PBEsol (partly with r²SCAN force constants) + T-matrix and Boltzmann transport predicts that an In substitutional in diamond (C) (charge -1, no free-carrier scattering, 1e20 defects/cm³, 300 K, relaxation-time approximation) (remark: the same calculation in r2SCAN missed its lab check on dopants that give free carriers; from a small supercell, whose images affect the defect strongly) has a phonon frequency at 50% cumulative lattice thermal conductivity of 12 THz and a mean free path below which phonons carry 50% of the heat of 120 nm.
r²SCAN + T-matrix and Boltzmann transport gives Si-site Rh in 4H-SiC (4H polytype, hexagonal (h) Si site, charge +1, no free-carrier scattering, 1e20 defects/cm³, 300 K, relaxation-time approximation) (remark: this method missed its lab check on dopants that give free carriers; the defect's scattering is probably a little low) a phonon frequency at 50% cumulative lattice thermal conductivity of 2.6 THz and a mean free path below which phonons carry 50% of the heat of 1200 nm.
HSE06 (partly with r²SCAN force constants) + T-matrix and Boltzmann transport gives N-site H in cubic BN (charge +1, 1 unpaired electron, no free-carrier scattering, 1e20 defects/cm³, 300 K, relaxation-time approximation) (remark: the same calculation in r2SCAN missed its lab check on dopants that give free carriers; the defect's scattering is probably a little low; leaves out scattering by the defect's spin or reorientation; from a small supercell, whose images affect the defect strongly) a phonon frequency at 50% cumulative lattice thermal conductivity of 6.0 THz and a mean free path below which phonons carry 50% of the heat of 310 nm.
PBEsol (partly with r²SCAN force constants) + T-matrix and Boltzmann transport predicts that Al-site Ni in α-Al2O3 (charge +1, no free-carrier scattering, 1e20 defects/cm³, 300 K, relaxation-time approximation) (remark: the same calculation in r2SCAN missed its lab check on dopants that give free carriers; the defect's scattering is probably a little low) has a phonon frequency at 50% cumulative lattice thermal conductivity of 4.6 THz and a mean free path below which phonons carry 50% of the heat of 50 nm.
r²SCAN + T-matrix and Boltzmann transport predicts that Al-site Ge in wurtzite AlN (space group P63mc, #186) (charge +1, no free-carrier scattering, 1e20 defects/cm³, 300 K, relaxation-time approximation) (remark: this method missed its lab check on dopants that give free carriers; the defect's scattering is probably a little low) has a phonon frequency at 50% cumulative lattice thermal conductivity of 3.6 THz and a mean free path below which phonons carry 50% of the heat of 400 nm.
PBEsol (partly with r²SCAN force constants) + T-matrix and Boltzmann transport gives Y on Zn's site in ZnInGaO4 (space group R3m) (ordered model, charge +1, no free-carrier scattering, 1e20 defects/cm³, 300 K, relaxation-time approximation) (remark: the same calculation in r2SCAN missed its lab check on dopants that give free carriers; the defect's scattering is probably a little low; the real, disordered material conducts heat much less well) a phonon frequency at 50% cumulative lattice thermal conductivity of 1.4 THz and a mean free path below which phonons carry 50% of the heat of 210 nm.
PBEsol (partly with r²SCAN force constants) + T-matrix and Boltzmann transport predicts that Ge-site Se in zinc-blende GeSi (ordered model, charge +1, 1 unpaired electron, no free-carrier scattering, 1e20 defects/cm³, 300 K, relaxation-time approximation) (remark: the same calculation in r2SCAN missed its lab check on dopants that give free carriers; leaves out scattering by the defect's spin or reorientation; from a small supercell, whose images affect the defect strongly; the real, disordered material conducts heat much less well) has a phonon frequency at 50% cumulative lattice thermal conductivity of 1.4 THz and a mean free path below which phonons carry 50% of the heat of 560 nm.
PBEsol (partly with r²SCAN force constants) + T-matrix and Boltzmann transport predicts that Mg-site Rh in periclase (MgO) (charge +1, no free-carrier scattering, 1e20 defects/cm³, 300 K, relaxation-time approximation) (remark: the same calculation in r2SCAN missed its lab check on dopants that give free carriers; the defect's scattering is probably a little low) has a phonon frequency at 50% cumulative lattice thermal conductivity of 6.3 THz and a mean free path below which phonons carry 50% of the heat of 23 nm.